Calculated properties

a-InGaZnO4, Zn atom (bonded to 4 O; 3.43 Å from the defect) at interstitial H (charge +1; as a hydroxyl; nearest metals Ga at 2.5 Å, Ga at 2.6 Å, In at 2.6 Å, Ga at 2.9 Å and Zn at 3.1 Å) by r2SCAN (remark: such values missed their lab check; a learned potential made the glass) => ⁶⁷Zn C_Q 20.8 MHz, quadrupolar asymmetry 0.36